First-principles data

Q: What does rev-vdW-DF2 give for the reaction Ru(tmm)(CO)3* → Ru(CH2C(CH)CH2)(CO)3* + H* on Al/Ru-terminated RuAl(110) (tmm: trimethylenemethane)?
A: The C–H distance in the transition state, breaking bond is 1.58 angstrom, the magnitude of the imaginary frequency at the transition state in the rigid-slab approximation is 802 cm-1, the net Bader charge of the adsorbate at the transition state is -2.02 e and the ZPE correction to E_a,fwd is -0.15 eV.

Task: estimate the rev-vdW-DF2 result for the reaction Me-amd* → CH3NC(CH3)NCH2* + H* on Ru(10-15) precovered with 23.6 B per nm² (1.35 nm² cell, Me-amd: N,N'-dimethylacetamidinate) (remark: the barrier may be far too high, as the path may not begin at the reactant's lowest pose; the surface itself rearranges; the search may have missed a lower arrangement of the layer; the barrier may be too low, as DFT didn't follow the whole path).
Answer: C–H distance in the transition state, breaking bond 1.68 angstrom, magnitude of the imaginary frequency at the transition state in the rigid-slab approximation 590 cm-1, net Bader charge of the adsorbate at the transition state -0.58 e and ZPE correction to E_a,fwd -0.16 eV

Task: estimate the rev-vdW-DF2 result for the reaction Ni(CH2CHCH2)(Cp)* → Ni(cyclo[CCHCHCHCH])(CH2CHCH2)* + H* on Ni-terminated δ-Ni2Si(100) (axes b < a < c) precovered with 5.7 CH3 per nm² (1.05 nm² cell) (remark: the layer rearranges into a higher form than its reference, and a lower one may exist; the barrier may be too low, as DFT didn't follow the whole path).
Answer: C–H distance in the transition state, breaking bond 1.56 angstrom, magnitude of the imaginary frequency at the transition state in the rigid-slab approximation 449 cm-1, net Bader charge of the adsorbate at the transition state -0.02 e and ZPE correction to E_a,fwd -0.14 eV

Task: estimate the rev-vdW-DF2 result for *CH2CHCO → *CHCHCO + *H over Ni(111).
Answer: C–H distance in the transition state, breaking bond 1.67 angstrom, magnitude of the imaginary frequency at the transition state in the rigid-slab approximation 834 cm-1, net Bader charge of the adsorbate at the transition state -0.78 e and ZPE correction to E_a,fwd -0.13 eV

Task: estimate the rev-vdW-DF2 result for Cu(C2H5)* → Cu(C2H4)* + H* on η2-CuAl(001) (Al/Cu-terminated, axis convention b < c < a) (remark: the barrier may be too low, as DFT didn't follow the whole path).
Answer: C–H distance in the transition state, breaking bond 1.48 angstrom, magnitude of the imaginary frequency at the transition state in the rigid-slab approximation 921 cm-1, net Bader charge of the adsorbate at the transition state -0.68 e and ZPE correction to E_a,fwd -0.11 eV

Task: estimate the rev-vdW-DF2 result for the surface step CHCHCHCHCCH* + O* → CHCCHCHCCH* + OH* on the (110) face of tungsten.
Answer: C–H distance in the transition state, breaking bond 1.61 angstrom, H-O bond length in the transition state (forming bond) 1.28 angstrom, magnitude of the imaginary frequency at the transition state in the rigid-slab approximation 1533 cm-1, net Bader charge of the adsorbate at the transition state -3.24 e and ZPE correction to E_a,fwd -0.14 eV

Task: estimate the rev-vdW-DF2 result for *CH2CHCH → *CH2CCH + *H over Rh(100).
Answer: C–H distance in the transition state, breaking bond 1.56 angstrom, magnitude of the imaginary frequency at the transition state in the rigid-slab approximation 753 cm-1, net Bader charge of the adsorbate at the transition state -0.31 e and ZPE correction to E_a,fwd -0.12 eV

Q: What does rev-vdW-DF2 give for the elementary step cyclo[C(CH2O)CHCHCHCH]* + O* -> cyclo[C(CHO)CHCHCHCH]* + OH* on the Ir(100) surface?
A: The C–H distance in the transition state, breaking bond is 1.40 angstrom, the H-O bond length in the transition state (forming bond) is 1.23 angstrom, the magnitude of the imaginary frequency at the transition state in the rigid-slab approximation is 1514 cm-1, the net Bader charge of the adsorbate at the transition state is -1.05 e and the ZPE correction to E_a,fwd is -0.18 eV.

Q: What does rev-vdW-DF2 give for CH4* dissociation to CH3* + H* on the Co/Si termination of CoSi(100), CH3-precovered at 6.8 nm⁻² (surface cell area 1.17 nm²)?
A: The C–H distance in the transition state, breaking bond is 1.66 angstrom, the magnitude of the imaginary frequency at the transition state in the rigid-slab approximation is 892 cm-1, the net Bader charge of the adsorbate at the transition state is -0.24 e and the ZPE correction to E_a,fwd is -0.09 eV.

Task: estimate the rev-vdW-DF2 result for cyclo[CH2CH2CH2CH2CH2CH2]* → cyclo[CH2CH2CH2CH2CH2CH]* + H* over Si-terminated C49-TiSi2(021) in the a < c < b axis setting.
Answer: C–H distance in the transition state, breaking bond 1.75 angstrom, magnitude of the imaginary frequency at the transition state in the rigid-slab approximation 1026 cm-1, net Bader charge of the adsorbate at the transition state -0.42 e and ZPE correction to E_a,fwd -0.18 eV